Computed values

Compound, System, Functional, Remark, Result
"thermal ALD of Rh on Rh(100) from Rh(cod)Cp, then H2O", "doses: 10 Pa for 2 s then 100 Pa for 10 s, with 5 s purges, cod: 1,5-cyclooctadiene", a mean-field microkinetic model on r2SCAN+rVV10//rev-vdW-DF2 (worse than guessing on published processes), "this model missed its lab check; the model has no sink for the precursor's carbon, so any that stays limits growth; no sign that the precursor is stable; saturation is unsure, as dense layers rebuild the surface", "upper bound of the ALD temperature window, 50–400 °C scan 400 °C"
gallium(III) nitride (GaN), "Cd-on-Ga substitution complexed with a Cd-on-Ga substitution, spin magnetic moments of 3 and 2 μB in charge states +1 and 0, respectively", DD-r2SCAN, the spin is unsure, (0/+1) CTL above the VBM 0.30 eV; (0/+1) CTL below the CBM 3.39 eV